Computed values

orthorhombic PtIrGeSi [#31], +2% uniaxial deformation along [010], cell otherwise fixed; DFT (PBEsol); DOS within ~0.2 eV of E_F: 0.171 states/eV per atom; E(ε) − E(0): 6.601 meV per atom; uniaxial stress σ (positive in tension): 6.949 GPa
orthorhombic AlTaO₂Se₂ [#65]; DFT (PBEsol); DOS within ~0.2 eV of E_F: 0.186 states/eV per atom
rock salt titanium(III) nitride; DFT (PBEsol); DOS within ~0.2 eV of E_F: 0.403 states/eV per atom; average Fermi velocity: 7.327 10⁵ m/s; modulus of rigidity (Hill average): 199.4 GPa; isotropic Young's modulus in the Voigt–Reuss–Hill (VRH) scheme: 489.9 GPa; C11: 640.2 GPa; C12: 131.1 GPa [measured: shear modulus 210 GPa (polycrystal, 298 K), Young's modulus 450 GPa (298 K), C11 625 GPa (cubic), C12 171 GPa (cubic)]
HfZrTiN3 [P3m1]; LAK; DOS within ~0.2 eV of E_F: 0.333 states/eV per atom
1T-titanium(IV) selenide [#164], under biaxial strain of +1% in the (0001) plane; r²SCAN+D3(BJ); DOS within ~0.2 eV of E_F: 0.217 states/eV per atom; average Fermi velocity: 2.913 10⁵ m/s; E(ε) − E(0): 1.865 meV per atom; average in-plane stress (tensile positive): 1.346 GPa
hexagonal LaTiPb [#194]; DFT (PBE); DOS within ~0.2 eV of E_F: 1.239 states/eV per atom
monoclinic Ni₃Pd₃Sn₂ [#6], lattice parameters set to Ni₃Cu₃Sn₂ values; WC; DOS within ~0.2 eV of E_F: 0.470 states/eV per atom
trigonal FeCo₄Ni₃ [#156], +1.8% [112̄0]/[11̄00] shear strain; TPSS; DOS within ~0.2 eV of E_F: 1.017 states/eV per atom; spin polarisation near the Fermi level: -66.04 %; highest spin magnetic moment among all atomic sites: 2.318 μ_B
orthorhombic Sc₃V₃Bi₂ [#38], 1 GPa; DFT (PBE) (remark: doubtful); DOS within ~0.2 eV of E_F: 1.165 states/eV per atom
monoclinic HfTiIr₂Si₄ [#6], 1.5 GPa; DFT (PBEsol); DOS within ~0.2 eV of E_F: 0.546 states/eV per atom
tetragonal TaNbS₂F₄ [#123], -3% strain applied along the [100] axis; DFT (PBEsol); DOS within ~0.2 eV of E_F: 0.409 states/eV per atom; E(ε) − E(0): 16.68 meV per atom; uniaxial stress σ (positive in tension): -9.492 GPa
NbTe2, sheet; SCAN; DOS within ~0.2 eV of E_F: 0.702 states/eV per atom